Simulation summary

crystal  space group  theory  G0W0 ionization potential [eV]  E_vac − E_CBM (G0W0, most stable face) [eV]
(010) Ga2Al2SeS5 surface  #26  band alignment in G0W0 (on r²SCAN's bands)  7.54  3.80